formula  symmetry  functional  result
V4NaO8  Cm  r2SCAN+U  ρ 4.12 g cm⁻³
MnKSe2  C2/c  GGA-PBE  ρ 3.54 g cm⁻³; cohesive energy per atom 3.29 eV atom⁻¹
AgCrO(SO4)  C2/c  r2SCAN+U  ρ 4.84 g cm⁻³; ΔE vs. competing phases 132 meV atom⁻¹
BePd2Mn  P4/mmm  r2SCAN meta-GGA  ρ 8.93 g cm⁻³; ΔE vs. competing phases -6 meV atom⁻¹; cohesive energy per atom 4.37 eV atom⁻¹; density of states at the Fermi energy 0.16 per eV per atom
MnW  Pm-3m  GGA-PBE  ρ 14.63 g cm⁻³; ΔE vs. competing phases 193 meV atom⁻¹; cohesive energy per atom 6.01 eV atom⁻¹; density of states at the Fermi energy 1.24 per eV per atom
Sr2MgWO6  I4/m  r2SCAN+rVV10  ρ 6.50 g cm⁻³; ΔE vs. competing phases -58 meV atom⁻¹; cohesive energy per atom 6.20 eV atom⁻¹
LiB4CN3  Cmcm  r2SCAN meta-GGA  ρ 2.02 g cm⁻³; ΔE vs. competing phases 67 meV atom⁻¹; cohesive energy per atom 6.37 eV atom⁻¹
SnRbCsI6  P42_12  r2SCAN+rVV10  ρ 4.74 g cm⁻³; cohesive energy per atom 2.58 eV atom⁻¹
SnCuLaS3  P2_1/m  GGA-PBEsol  ρ 5.38 g cm⁻³; density of states at the Fermi energy 0.01 per eV per atom
strontium chloride hydroxide  P6_3mc  r2SCAN+rVV10  ρ 3.19 g cm⁻³; cohesive energy per atom 4.51 eV atom⁻¹
MoNiO3  R3c  r2SCAN+U  ρ 6.25 g cm⁻³; ΔE vs. competing phases 80 meV atom⁻¹
Al8Fe4Ca  I4/mmm  r2SCAN meta-GGA  ρ 4.13 g cm⁻³; ΔE vs. competing phases -28 meV atom⁻¹; cohesive energy per atom 4.11 eV atom⁻¹; density of states at the Fermi energy 0.45 per eV per atom
EuIrSn2  Cmcm  DFT-LDA  ρ 11.15 g cm⁻³; density of states at the Fermi energy 0.72 per eV per atom
RuTiAs  P31m  r2SCAN+rVV10  ρ 8.36 g cm⁻³; cohesive energy per atom 5.68 eV atom⁻¹; density of states at the Fermi energy 0.749 per eV per atom
Ag2S4O13  C2  r2SCAN+rVV10  ρ 3.10 g cm⁻³; ΔE vs. competing phases 49 meV atom⁻¹; cohesive energy per atom 4.02 eV atom⁻¹
FeMoO5P  Pnma  r2SCAN+U  ρ 4.54 g cm⁻³; ΔE vs. competing phases 11 meV atom⁻¹